DFT results

crystal  method  n-type barrier height [eV]
Rh(111) bonded to β-silicon nitride-structured Si3N4(10−10)  r2SCAN+rVV10 with HSE06 band edges  3.76